{"compound": "trigonal MgGeSe2", "space_group": "P-3m1", "method": "WC", "conduction-band effective mass [m0]": 0.14}
{"compound": "tetragonal Ca4SnTe5", "space_group": "I4/mmm", "method": "TASK", "conduction-band effective mass [m0]": 0.13}
{"compound": "Na2H2SSe", "space_group": "Pm", "method": "DFT-PBEsol", "conduction-band effective mass [m0]": 0.30}
{"compound": "rhombohedral BeCd3ZnTe5", "space_group": "R3m", "method": "DFT-PBEsol", "conduction-band effective mass [m0]": 0.09}
{"compound": "monoclinic PtAs2", "space_group": "C2/c", "method": "DFT-PBEsol", "conduction-band effective mass [m0]": 0.12}
{"compound": "Pb2CdSnSe4", "space_group": "R3m", "method": "DFT (r2SCAN)", "remark": "doubtful", "conduction-band effective mass [m0]": 0.16}
{"compound": "tetragonal BaTiN2", "space_group": "P4/nmm", "method": "DFT (r2SCAN)", "remark": "doubtful", "conduction-band effective mass [m0]": 0.31}
{"compound": "rhombohedral NiGeO3", "space_group": "R3c", "method": "DFT (LDA)", "remark": "not the ground state", "conduction-band effective mass [m0]": 0.30}
{"compound": "LiAlS2", "space_group": "P-4m2", "method": "PBEsol+D3(BJ)", "conduction-band effective mass [m0]": 0.47}
{"compound": "trigonal LaZrPO6", "space_group": "P312", "method": "DFT-PBEsol", "conduction-band effective mass [m0]": 0.68}
{"compound": "KRbCl2F2", "space_group": "Cmcm", "method": "mBEEF", "conduction-band effective mass [m0]": 1.95}
{"compound": "orthorhombic Mg2CdZnSe4", "space_group": "Amm2", "method": "DFT (LDA)", "conduction-band effective mass [m0]": 0.13}